Calculated properties

Calculations on Co_i migration in tetragonal O3SrTi (q=+2, unpaired electrons: 1) with RPA+ on HSE06's orbitals (remark: The search reached its limit of time before it had tried every likely hop, so a lower path is likelier than usual; If the spin changes on the way, to 3 unpaired electrons, the barrier in r2SCAN could be as low as 1.56 eV; If the spin changes on the way, to 3 unpaired electrons, the barrier in HSE06 could be as low as 1.48 eV; this method missed its lab check) yield an E_mig for diffusion in three dimensions of 1.98 eV.
Calculations on a (101) slab of As2Ba2O2Zn3 (I4/mmm) (As-terminated, with Zn beneath and, on the other side, ZnO-terminated, with As beneath) with r2SCAN meta-GGA yield an average surface formation energy of 0.77 J/m² and a mean tensile surface stress averaged over in-plane directions of 0.8 N/m.
With r²SCAN+rVV10, we obtain for CaO4Sb2 (C2/m) a monolayer IP of 5.33 eV, an E_vac − E_CBM (monolayer) of 1.89 eV, a layer height h from lowest to highest nucleus of 6.16 Å, a bulk interlayer spacing of 9.42 Å and a closest interlayer contact distance of 3.60 Å.
Calculations on Ga at the Ta position (GaTa) in B-O5Ta2 (in the growth that favours it most) with r²SCAN with HSE06 band edges (remark: further charges may be stable) yield a defect formation energy at mid-gap of 1.40 eV.
With r2SCAN meta-GGA, we obtain for the (11-20) surface of ZrIr3B4 (P63/m) (ending in half a plane of B over half a plane of Ir and Ir and, on the other side, ending in B over half a plane of Ir, half a plane of B and 2 Ir) an average surface formation energy of 2.40 J/m² and a mean tensile surface stress averaged over in-plane directions of 3.2 N/m.
Calculations on an O interstitial (O_i) in ilmenite O3SnZn with r²SCAN with HSE06 band edges yield an emission FWHM at 300 K for electron capture in charge state +1 of 0.71 eV.
With r²SCAN with HSE06 band edges, we obtain for In at the Si position (InSi) in FeSi2 (Cmce) (site 16g at 0.13 0.23 0.45) an emission FWHM at 300 K for electron capture in charge state 0 of 0.26 eV.
Calculations on a random alloy of Si1.875Fe1.125N4 (P63/m) with HSE06 hybrid DFT yield a calculated energy gap of 0.35 eV.